DFT results

crystal, case, functional, remark, E_b/n relative to isolated adatoms (positive = attractive) [eV], energy required to detach a single atom from the cluster onto the bare surface as an isolated adatom [eV]
Mg_2/β-Si3N4(0001) (bare surface), "most stable cluster geometry obtained, surface reaction not included", rev-vdW-DF2, "the same calculation in r2SCAN+rVV10 missed its lab check; the intact adatom is only metastable; a cluster changed between flat and heaped in this method; the surface is metastable, as it has a lower form", 0.07, 0.15